Computed values

hexagonal boron nitride, uniaxial [1-100] strain of -2.4% | HSE06@PBE (remark: doubtful: the cells may differ in a second way, such as a distortion that only some of them made, so their differences needn't come from the stated change) | computed band gap 4.84 eV; vs experiment: unstrained BN (hexagonal, P63/mmc): band gap = 5.9 eV
CSi3 [P-4m2], at 3 GPa | DFT-LDA | computed band gap 0.00 eV
AgTl [P4/mmm] | RPBE | computed band gap 0.00 eV
Zn2VAsO7 [C2/m], C2/m-type order, 100% pairs of dissimilar atoms | DFT (PBEsol) | computed band gap 2.44 eV
SC16 gallium arsenide [Pa-3] | PBEsol+D3(BJ) | computed band gap 0.00 eV; vs experiment: GaAs (sphalerite, F-43m): band gap = 1.42 eV (298 K)
SbSeS [C2/m], at 0.5 GPa | LAK | computed band gap 1.06 eV
ordered Na0.5Li2.5P [P3m1], +2% (0001) biaxial strain | DFT (PBEsol) | computed band gap 0.91 eV
scandium aluminate (ScAlO3) [R32] | DFT (PBE) | computed band gap 4.34 eV
2H-barium manganite [P6_3/mmc] | DFT-LDA | computed band gap 0.00 eV
α-cesium lead bromide | HSE06 hybrid DFT | computed band gap 2.34 eV
ZrNbCN [P4mm], P4mm order with 17% unlike pairs | r2SCAN+D3(BJ)-ATM | computed band gap 0.00 eV
ordered AlAs0.8Sb0.2 [I-4m2], -1% (001) biaxial strain | DFT (PBEsol) | computed band gap 0.99 eV